| Compound | Symmetry | Theory | Calculated band gap [eV] |
|---|---|---|---|
| tetragonal Ti$_2$Ru$_5$GeB$_2$ | P4/mbm, no. 127 | r2SCAN | 0.00 |
| BaCeNiS3 | Cmcm | HSE06 | 0.88 |
| tetragonal ThZrGe$_2$O$_8$ | I-4m2, no. 119 | HSE06 | 5.63 |
| monoclinic Fe$_6$RhIr$_3$ | P2$_1$/m, no. 11 | HSE06 | 0.00 |
| tetragonal Li$_3$Pd$_4$As | I4/mmm, no. 139 | HSE06 | 0.00 |
| Rh3Pd2Ga3 | Immm | r2SCAN | 0.00 |
| CaCeFeN3 | P21/m | HSE06 | 1.06 |
| alpha-NaMnO$_2$ | C2/m, no. 12 | HSE06 | 3.64 |
| tetragonal V$_2$CoIr$_9$ | P4/mmm, no. 123 | HSE06 | 0.00 |
| orthorhombic Hg$_4$As$_2$O$_7$ | Pnma, no. 62 | HSE06 | 2.29 |
| trigonal PbCd$_2$Cl$_6$ | P-31m, no. 162 | HSE06 | 4.50 |
| rhombohedral Rb$_4$Ce$_3$BiS$_8$ | R-3m, no. 166 | HSE06 | 3.18 |